At the ωB97M-V/SMD//B3LYP-D4 level, the aqueous cleavage of the Si-Ge bond of SiH2(GeH3)-GeH3 (a cluster model of SiGe) by OH⁻ (2 further explicit waters, etchant at 1 mol/L, associative path) (remark: this method missed its lab check) shows a Gibbs energy of the product complex relative to the separated reactants (25 °C) of -64.2 kJ/mol.
At the ωB97M-V/SMD//B3LYP-D4 level, the aqueous Ge(OH)-OGeOH + OH⁻ reaction (Ge–O cleavage, GeO cluster model) (3 additional explicit H₂O, etchant at 1 mol L⁻¹, associative reaction path) (remark: this method missed its lab check) shows a Gibbs energy of the product complex relative to the separated reactants (25 °C) of -47.0 kJ/mol.
According to LC-ωPBE-D3(BJ)/SMD//B3LYP-D4, the aqueous cleavage of the Si-N bond of SiCl(OH)2-NHSiH3 (a cluster model of nitride with leftover Cl) by H2PO4⁻ (3 additional explicit H₂O, etchant at 1 mol L⁻¹, associative reaction path) (remark: this method missed its lab check) has a Gibbs energy of the product complex relative to the separated reactants (25 °C) of -23.0 kJ/mol.
At the r2SCAN-D4/SMD//B3LYP-D4 level, the aqueous cleavage of the Ga-O bond of Ga(OH)2(H2O)-OIn(OH)2(H2O) (a cluster model of an oxide of In, Ga, Zn or Sn, such as IGZO or ITO) by HCl (3 further explicit waters, etchant at 1 mol/L, its parts already together, a path on which the metal first binds the new group) (remark: this method missed its lab check; includes the metal's uptake of water; the metal may hold too few waters; forms with a further bridge, which can be much lower, were left out) shows a Gibbs energy of the product complex relative to the separated reactants (25 °C) of -77.8 kJ/mol.